{"formula": "Al₂O₃ (amorphous, 7.2 surface OH per nm²)", "case": "surface O atom (bonded to 3 Al; 3.3 Å below the adsorbate-free surface's top heavy atom) beside intact adsorbed AlMe2(OiPr), adsorption density 0.90 nm⁻²", "xc": "r2SCAN ΔSCF on r2SCAN+rVV10 geometries", "remark": "its lab check passed, but had no case like this; one small patch, and a learned potential made the glass; the surface is metastable, as it has a lower form; a bond of the surface opens", "oxygen 1s ionisation energy referred to the adsorbate-free surface's vacuum level after calibration against a single measured line [eV]": 536.83, "O 1s CLS relative to the substrate component [eV]": 0.80, "O 1s CLS in the initial-state approximation, relative to the substrate peak [eV]": 0.86, "final-state (screening) contribution to the O 1s binding energy shift from the substrate line [eV]": -0.06}